CdThTeO₆ (P3̄1c) by r2SCAN shifted to the HSE06 gap -> refractive index at 589 nm (across c) 1.96, refractive index at 589 nm (along c) 1.93
Ca₇ZrN₆ (Ibam) by r²SCAN -> energy of formation -1.13 eV/atom
Cu₂Cr₃GeS₈ (R3̄m) by HSE -> computed band gap 0.00 eV
Mg₃MnCo₂ (Fd3̄m) by r²SCAN -> largest spin moment within a sphere 3.22 μB, mean spin splitting in the top 1 eV of filled states 0.041 eV, mean spin splitting in the bottom 1 eV of empty states 0.075 eV, largest spin polarisation of a current 43 %, best other order less best altermagnet 3.9 meV per magnetic atom
PtZn₂Ge (P6₃/mmc) by r²SCAN -> elastic constant (C11) 191 GPa, elastic constant (C12) 167 GPa, elastic constant (C13) 53.3 GPa, elastic constant (C33) 247 GPa, elastic constant (C44) 25.5 GPa
ScNi (Cmcm) by r²SCAN -> interband ε2 (3 eV) 15, interband ε2 (5 eV) 7.7
CaLa2Y6 (P-1) by r²SCAN -> mean Bader basin volume (Ca) 18.3 Å³, mean Bader basin volume (La) 38.5 Å³, mean Bader basin volume (Y) 36.8 Å³
La₂Pt₃AuAs₄ (P4̄m2) by r²SCAN -> resistivity times mean free path along worst axis 51.6 ×10⁻¹⁶ Ω m²
BaLaCuO₃ (Cmcm) by r²SCAN -> distance to the next valence band 0.00 eV
CeYO₂I₂ (P4mm) by r2SCAN+rVV10 -> nearest neighbours (Y–O) 2.26 Å, nearest neighbours (Ce–O) 2.34 Å, nearest neighbours (Y–I) 3.40 Å, nearest neighbours (Ce–I) 3.41 Å
Y8BiSb5 (I-4) by r2SCAN+rVV10 -> computed band gap with spin-orbit coupling 0.00 eV
Sr₂InPbP (P2₁/m) by HSE -> computed band gap 0.09 eV
Pd₆BeSb₂ (P6̄2m) by r²SCAN -> interband ε2 (0.5 eV) 78, interband ε2 (0.75 eV) 28, interband ε2 (1 eV) 39, interband ε2 (1.25 eV) 27, interband ε2 (1.5 eV) 26, interband ε2 (2 eV) 17
La₆YIn (P4/mmm) by r²SCAN -> log moment slope with log volume 2.92, hydrostatic bulk modulus 29.7 GPa
CsTlMn₂Cl₆ (C2/c) by r2SCAN+U+rVV10 (remark: elastically unstable) -> elastic constant (C44) -1.3 GPa, elastic constant (C55) 5.1 GPa, elastic constant (C66) 8.2 GPa, elastic constant (C15) -3.3 GPa, elastic constant (C25) -1.0 GPa, elastic constant (C35) -1.1 GPa
Zr₂SiSb₃ (P4̄m2) by r²SCAN -> plasma frequency 3.42 eV, rms Fermi velocity 6.28 ×10⁵ m/s, resistivity times mean free path 27.4 ×10⁻¹⁶ Ω m², lowest plasma frequency 1.78 eV, highest plasma frequency 4.00 eV, resistivity times mean free path along best axis 20.3 ×10⁻¹⁶ Ω m²